Calculated properties

TaSi₂, slab model of the (0001) surface, thickness ~9 Å, As replacing the outermost Si atoms / LDA / theoretical bandgap 0.00 eV
SnO2 (space group P3221), (0001) surface, 6.3 Å film / HSE06@PBE / theoretical bandgap 2.95 eV [experiment: bulk SnO2 (rutile, P42/mnm): band gap = 3.7 eV]
NaLiH₂ (space group P4/mmm, no. 123) / PBEsol / theoretical bandgap 3.50 eV
antifluorite Li₂S (space group Fm3̄m, no. 225) / PBEsol / theoretical bandgap 3.21 eV
PbSnS₂ (space group Amm2, no. 38), (010) surface plane, t_film = 6.1 Å / rVV10 / theoretical bandgap 0.80 eV [experiment: bulk PbSnS2 (Pnma): optical gap = 1.05 eV]
rock-salt AgCl (space group Fm-3m), (110) surface, 9.6 Å film / HSE06@PBE / theoretical bandgap 2.39 eV [experiment: bulk AgCl (Fm-3m): band gap = 3.2 eV (indirect)]
Hf₃Zr₃C₂N₄ (space group Amm2, no. 38) / PBEsol / theoretical bandgap 0.00 eV
Al₅PAs₄ (space group Imm2, no. 44), (100) surface plane, t_film = 6.0 Å / HSE06+D3(BJ) / theoretical bandgap 0.86 eV